{"formula": "clean Ru(0001) surface", "case": "band of the antisymmetric W-F stretch of F bonded to Ru and W (the lower in wavenumber of 2 such; one mode per cell) at the reacting site before the step WF5* → WF4* + F* (earlier: WF6 dissociates at its bond to F), cell area 1.0 nm²", "xc": "r2SCAN+rVV10", "remark": "not checked against measurements", "infrared intensity (per cell, field normal to the surface) [km/mol]": 0.1}
{"formula": "atomic sulfur incorporated interstitially just below the Al-terminated (110) facet of Al3Ti", "case": "1.4 S/nm², most stable site at a depth of 2.15–5 Å", "xc": "BEEF-vdW on rescaled rev-vdW-DF2 geometries", "remark": "the same calculation in rev-vdW-DF2 missed its lab check on pure metals; metastable, as a structure with a displaced host atom lies over 1 eV lower", "absorption energy (S taken from gaseous H2S minus H2, negative if exothermic) [eV]": 2.09, "energy relative to S on the surface [eV]": 4.09}
{"formula": "alpha-cristobalite SiO2 (101) surface carrying 4.9 × 10¹⁴ single silanols/cm²", "case": "band of the O-H stretch of weakly hydrogen-bonded OH bonded to Si (2 modes per cell) at the reacting site after the step O-H* + SiMe3(NMe2) → O-SiMe3* + HNMe2, cell area 1.6 nm²", "xc": "r2SCAN+rVV10", "remark": "such values missed their lab check in r2SCAN+rVV10; the product may have lower forms; rough for a hydrogen-bonded group", "anharmonic wavenumber (Morse estimate) [cm-1]": 3584}
{"formula": "clean (10-10) surface of AlN", "case": "N atom (in C4H12N2Sn; bonded to 2 C and Sn) of reacted Sn(NMe2)4 (split into C4H12N2Sn (on Al and N), C2H6N (on Al and N) and C2H6N (on Al)), coverage = 0.59/nm2", "xc": "HSE06 ΔSCF on r2SCAN+rVV10 geometries", "remark": "its lab check passed, but had no case like this; other products may be lower", "core-level N 1s binding energy (from the vacuum level of the adsorbate-free surface, calibrated to one measured line) [eV]": 402.01, "core-level N 1s binding-energy shift (relative to the substrate's own line) [eV]": 0.89}
{"formula": "Mg at the Σ19 symmetric tilt GB with boundary plane (116) and tilt axis [1-10] in bcc Mo", "case": "taking the place of molybdenum atoms, 3.27 solute atoms per square nanometre", "xc": "r²SCAN", "shortest Mg-Mo distance [Å]": 2.74, "Bader charge of the Mg solute [e]": 1.56, "expansion normal to the boundary, relative to the clean one [Å]": 0.04}
{"formula": "O2 on θ = 0.25 ML O (fcc hollows, 2×2) on Pt(111)", "case": "molecular adsorption, coverage 0.94 nm⁻²", "xc": "r2SCAN+rVV10", "shortest bond from adsorbate O to surface Pt [Å]": 2.10, "largest change in O-O bond length on adsorption [Å]": 0.038}
{"formula": "4H-SiC", "sg": "No. 186", "case": "O_C–Sc_Si center, ground-state configuration in each charge state", "xc": "HSE06", "remark": "not checked against measurements", "transition level above valence band (0/-1) [eV]": 2.59, "pressure coefficient of the transition level's height above the valence band (0/-1) [meV/GPa]": 8, "pressure coefficient of the transition level's depth below the conduction band (0/-1) [meV/GPa]": -6}
{"formula": "cation-codoped polar orthorhombic Hf0.5Zr0.5O2 containing Y (9.38% of cation sites) and V (9.38% of cation sites)", "case": "stress-free, one Hf13Zr13Y3V3O64 SQS, monodomain, 1 = long axis, 3 = polarization direction with fluorite as the nonpolar reference", "xc": "LDA", "remark": "not checked against measurements", "piezoelectric constant e31 [C/m²]": -0.83, "piezoelectric constant e32 [C/m²]": -1.32, "piezoelectric constant e15 [C/m²]": -0.35, "piezoelectric constant e24 [C/m²]": 0.85}